First-principles data

- HfNbSe3Te in P3m1: HSE12 density of states within about 0.2 eV of the Fermi level 0.358 states/eV per atom
- Fe3SnAl2 in P4/mmm, on the lattice of Fe3GaAl2: LDA density of states within about 0.2 eV of the Fermi level 0.897 states/eV per atom, spin polarisation near the Fermi level -35.69 %, largest spin moment on one atom 0.570 μB
- FeCr2SnO6 in R3: PBEsol density of states within about 0.2 eV of the Fermi level 0.500 states/eV per atom, spin polarisation near the Fermi level 98.68 %, largest spin moment on one atom 3.394 μB
- NbMoN2 in Pnnm: AM05 density of states within about 0.2 eV of the Fermi level 0.440 states/eV per atom
- PtCu in Pm-3m: mTASK density of states within about 0.2 eV of the Fermi level 1.145 states/eV per atom, mean Fermi velocity 3.191 10⁵ m/s
- AgO in P4_2/mmc: HSE06 density of states within about 0.2 eV of the Fermi level 0.292 states/eV per atom, mean Fermi velocity 4.867 10⁵ m/s
- BaScZn in P4/mmm: PBEsol density of states within about 0.2 eV of the Fermi level 1.354 states/eV per atom, shear modulus (Hill average) 19.54 GPa, Young's modulus (Hill average) 48.52 GPa, elastic constant C11 52.30 GPa, elastic constant C12 11.82 GPa, elastic constant C13 25.36 GPa
- Y2LuFeO in P4/mmm, at 15 GPa: r2SCAN+rVV10 density of states within about 0.2 eV of the Fermi level 0.893 states/eV per atom, spin polarisation near the Fermi level -7.90 %, largest spin moment on one atom 2.843 μB
- Ge2Se in Cmcm, at 2 GPa: rVV10 density of states within about 0.2 eV of the Fermi level 0.093 states/eV per atom
- Ir2PdSi2 in P4/mbm: HSE06 density of states within about 0.2 eV of the Fermi level 0.251 states/eV per atom
- La2Pd2SnAs in P-6m2: r2SCAN density of states within about 0.2 eV of the Fermi level 0.469 states/eV per atom, Drude plasma energy (mean over directions) 2.989 eV, Drude plasma energy (in the basal plane) 3.490 eV, Drude plasma energy (along c) 1.563 eV, resistivity times mean free path, ρλ (mean over directions) 26.78 10⁻¹⁶ Ω m², resistivity times mean free path, ρλ (in the basal plane) 23.63 10⁻¹⁶ Ω m²
- Au4Si in I-42m, -4.5% uniaxial strain along [110]: PBEsol density of states within about 0.2 eV of the Fermi level 0.129 states/eV per atom, uniaxial stress, positive in tension -3.201 GPa
- MoNi2Al in P4/mmm, on the lattice of MoRu2Al: LDA density of states within about 0.2 eV of the Fermi level 1.053 states/eV per atom, mean Fermi velocity 3.242 10⁵ m/s
- AuIn2Sn in I-4m2: PBEsol density of states within about 0.2 eV of the Fermi level 0.420 states/eV per atom, mean Fermi velocity 11.97 10⁵ m/s, Drude plasma energy (mean over directions) 8.912 eV, Drude plasma energy (in the basal plane) 8.973 eV, Drude plasma energy (along c) 8.790 eV, resistivity times mean free path, ρλ (mean over directions) 8.310 10⁻¹⁶ Ω m²
- TaRuCoCu in F-43m: HISS density of states within about 0.2 eV of the Fermi level 0.541 states/eV per atom, mean Fermi velocity 4.729 10⁵ m/s
- TiMo3 in Fm-3m: r2SCAN+rVV10 density of states within about 0.2 eV of the Fermi level 0.777 states/eV per atom, mean Fermi velocity 5.726 10⁵ m/s
- BaPdBiO6 in P312: r2SCAN+rVV10 density of states within about 0.2 eV of the Fermi level 0.962 states/eV per atom
- Y2Au3Zn in R-3m: r2SCAN density of states within about 0.2 eV of the Fermi level 0.605 states/eV per atom, Drude plasma energy (mean over directions) 4.989 eV, Drude plasma energy (in the basal plane) 4.823 eV, Drude plasma energy (along c) 5.304 eV, resistivity times mean free path, ρλ (mean over directions) 11.57 10⁻¹⁶ Ω m², resistivity times mean free path, ρλ (in the basal plane) 11.97 10⁻¹⁶ Ω m²
- TiTaNbAl in F-43m, on the lattice of TiTaMoAl: LDA density of states within about 0.2 eV of the Fermi level 0.877 states/eV per atom, mean Fermi velocity 3.029 10⁵ m/s
- In2AlP3 in Cm: r2SCAN density of states within about 0.2 eV of the Fermi level 0.300 states/eV per atom
- MoIrAl in Imma: rVV10 density of states within about 0.2 eV of the Fermi level 0.708 states/eV per atom
- Ta3ZrW2 in P4/mmm, +3% uniaxial strain along [001], other dimensions held: HSE06 density of states within about 0.2 eV of the Fermi level 0.788 states/eV per atom, energy relative to the unstrained cell 13.33 meV/atom, uniaxial stress, positive in tension 7.546 GPa
- Al2BiSbTe4 in P2/m: AM05 density of states within about 0.2 eV of the Fermi level 0.483 states/eV per atom
- RbRaF6 in Pm-3: r2SCAN+SOC density of states within about 0.2 eV of the Fermi level 1.323 states/eV per atom